DFT results

hybrid DFT (HSE06) predicts that monoclinic Sr₃Ga₂O₆ (strontium gallium oxide) (P2₁/c, No. 14) has a calculated smallest direct gap of 4.28 eV.

hybrid DFT (HSE06) predicts that orthorhombic BaTeS₃ (Pnma, No. 62) has a calculated smallest direct gap of 2.91 eV and a calculated E_gap with SO coupling of 2.64 eV.

hybrid DFT (HSE06) predicts that pyrochlore Sn₂Sm₂O₇ (remark: 4f levels left out) has a calculated smallest direct gap of 4.58 eV and a calculated E_gap with SO coupling of 4.56 eV.

hybrid DFT (HSE06) gives wurtzite AlN (P63mc) a calculated smallest direct gap of 5.65 eV. In experiments on it, the band gap is 6.2 eV (2H, 300 K).

r2SCAN+rVV10 predicts that monoclinic P₄O₇ (P2₁/c, No. 14) has a calculated smallest direct gap of 4.28 eV.

hybrid DFT (HSE06) predicts that monoclinic AgMg₂InSe₄ (silver magnesium indium selenide) (Cm, No. 8) has a calculated smallest direct gap of 1.16 eV.

hybrid DFT (HSE06) gives SmBi3O6 (P21/c) (remark: 4f levels left out) a calculated smallest direct gap of 3.45 eV and a calculated E_gap with SO coupling of 3.28 eV.

hybrid DFT (HSE06) gives Ba8Sr7ZrO4(O2)14 (P1) a calculated smallest direct gap of 2.69 eV.

DFT (r2SCAN) gives orthorhombic Rb₂RuO₄ (rubidium ruthenium oxide) (Pnma, No. 62) a calculated smallest direct gap of 1.37 eV.

DFT (r2SCAN) gives K4P3 (Cmcm) a calculated smallest direct gap of 0.31 eV.

hybrid DFT (HSE06) gives monoclinic Tl₂Se₃O₉ (P2₁/c, No. 14) a calculated smallest direct gap of 3.67 eV.

hybrid DFT (HSE06) gives trigonal SrMg₂As₂ (strontium magnesium arsenide) (P3̄m1, No. 164) a calculated smallest direct gap of 2.32 eV.